DFT results

formula  case  functional  remark  result
gaseous Ir(CO)(N2)⁺  triplet, cation of: carbonyl(dinitrogen)iridium  ωB97X-D3(BJ)  -  zero-point energy 0.451 eV; lowest harmonic wavenumber 82 cm-1; highest harmonic wavenumber 2495 cm-1
M-phase (P21/c) ZrO2 (110) film with 6 layers of metal ions and vacuum on both sides  pristine surface  r2SCAN+rVV10  not checked against measurements  effective coordination number in cation layer 1 (counted from the surface, mean of both faces) 5.3; effective coordination number in cation layer 2 (counted from the surface, mean of both faces) 6.5; effective coordination number in cation layer 3 (counted from the surface, mean of both faces) 6.7
bare (110)-oriented Mo  band of the in-plane vibration of H bonded to three Mo (the lower in wavenumber of 2 such; one mode per cell) at the reacting site before the step F* + H* → HF (earlier: HF dissociates at a bond to H), supercell cross-section 1.1 nm²  PBEsol  not checked against measurements  infrared intensity (per cell, field normal to the surface) 0.2 km/mol
an isolated pair of neutral O and Pt atoms  lowest electronic state found, relative to the separate atoms  scalar-relativistic r2SCAN  not checked against measurements  interaction energy (0.2 Å apart) 9730.9 eV; interaction energy (0.25 Å apart) 6004.9 eV; interaction energy (0.3 Å apart) 3888.3 eV; interaction energy (0.35 Å apart) 2597.0 eV; interaction energy (0.4 Å apart) 1799.5 eV; interaction energy (0.45 Å apart) 1285.9 eV
Ir(111) slab with a p(2×2) array of O adatoms in threefold fcc positions (¼ monolayer)  N atom (bonded to 2 H and N; donating an H bond to O) of intact adsorbed N2H4, adsorption density 0.98 nm⁻²  RPBE ΔSCF on r2SCAN+rVV10 geometries  not checked against measurements  core-level N 1s binding-energy shift (relative to N bonded to 2 H and N in gaseous N2H4, after adding the adsorbate-free surface's work function) -1.07 eV
gas-phase dissociative electron attachment e⁻ + SiMe3Cl → SiMe2Cl⁻ + CH3  -  r2SCAN-D4//ωB97X-D3(BJ)  not checked against measurements  thermochemical threshold energy at 0 K 2.33 eV
amorphous-phase Al2O3, θ(F) = 7.2 nm⁻²  reaction Al* + 3 F* + 2 H(Me2amd)(g) → Al vacancy + AlF(Me2amd)2(g) + 2 HF(g) (Me2amd = N,N'-dimethylacetamidinate) at a top Al atom (originally bonded to 2 O and 2 F), 1.11 nm^2 surface supercell  rev-vdW-DF2//r2SCAN+rVV10  r2SCAN+rVV10 missed its lab check on which materials etch; one patch of a glass that a learned potential made; the surface is metastable, as it has a lower form  overall reaction energy per atom removed 3.01 eV
a-In-Ga-O (cation ratio In:Ga = 1:5)  O atom (bonded to 3 Ga; 2.58 Å from the defect) at an O vacancy (charge 0; the missing O was bonded to 3 Ga; nearest metals Ga at 1.5 Å, Ga at 1.6 Å, Ga at 2.2 Å, Ga at 3.5 Å and Ga at 3.9 Å)  HSE06 on r2SCAN geometries  such values missed their lab check; a learned potential made the glass  quadrupole coupling C_Q of ¹⁷O 6.29 MHz
bare W(110)  TaCl5 adsorbed on a full inhibitor layer of aniline (bound by aniline → C6H6N* + ½ H2; 2.0 per nm²), less one molecule per cell,, 1.48 nm² cell, gas at 10 Pa  transition-state theory on r2SCAN+rVV10  not checked against measurements; with estimated vibrations  log10 of the equilibrium fractional coverage by the intact molecule, ignoring reactions (400 °C) 0.0
boron–rhodium neutral-atom pair in isolation  spin treatment: unrestricted, state: lowest found  scalar-relativistic r2SCAN  -  net number of unpaired spins (1.1 Å apart) 0.00; net number of unpaired spins (1.2 Å apart) 0.00; net number of unpaired spins (1.3 Å apart) 0.00; net number of unpaired spins (1.4 Å apart) 0.00
gas-phase reaction Y(NHMe)3 → YH(NHMe)2 + HN=CH2  -  transition-state theory on ωB97M(2)//PBE0-D3(BJ)  not checked against measurements; the saddle lies below the separated products  log10 of the high-pressure rate constant in s⁻¹ (200 °C) -4.3; log10 of the high-pressure rate constant in s⁻¹ (300 °C) -0.4; log10 of the high-pressure rate constant in s⁻¹ (400 °C) 2.3
BiO⁻ formation by electron attachment to gas-phase BiOF with loss of a neutral fluorine atom  -  CCSD(T)//ωB97X-D3(BJ)  not checked against measurements  thermochemical threshold energy at 0 K 2.76 eV